DFT results

Compound & Space group & Case & Method & Volume per atom [Å³/atom] \\
\hline
Ba$_{2}$Ge$_{3}$SiO$_{10}$ & P2$_{1}$, no. 4 & - & HSE & 16.4 \\
CsBa14GdNi16O32 & Pm & - & r2SCAN+U & 15.7 \\
Sn$_{2}$Hf$_{11}$N$_{10}$ & P6$_{3}$/mmc, no. 194 & - & r²SCAN & 13.1 \\
Hf$_{3}$Te$_{2}$ & I4/mmm, no. 139 & - & r2SCAN+rVV10 & 24.8 \\
Cd$_{2}$MgTe$_{3}$ & Imm2, no. 44 & - & HSE & 34.8 \\
MoKO$_{3}$ & Cmmm, no. 65 & - & r²SCAN & 13.2 \\
Zr$_{2}$Hf$_{4}$Tl$_{3}$N$_{4}$ & P6$_{3}$/mmc, no. 194 & spin polarization neglected & r²SCAN & 16.1 \\
MgLi$_{6}$O$_{4}$ & Cmcm, no. 63 & - & r²SCAN & 9.1 \\